DFT results

SbB2N3 [P6_3/m, #176] by rVV10 -> density of electronic states g(E) within roughly 0.4 eV on either side of the Fermi level 0.466 states/eV per atom